First-principles data

[ωB97M-V/SMD//B3LYP-D4 with no outer waters] aqueous [Co(C4H3O6)(H2O)3]⁻, octahedral, quartet, ligand bound by 1 alcohol O, 1 alcohol OH and 1 carboxyl O, protonated at coordinated alcohol O; ligand, in any protonation state: L-tartrate: Wiberg bond order from Co to the ligand's alcohol O = 0.31, Wiberg index of the cobalt–carboxyl oxygen bond = 0.18, Wiberg bond order from Co to the ligand's alcohol OH = 0.10, smallest Co–O(water) Wiberg bond index (WBI) = 0.13, greatest Co–Ow Wiberg index among the water ligands = 0.15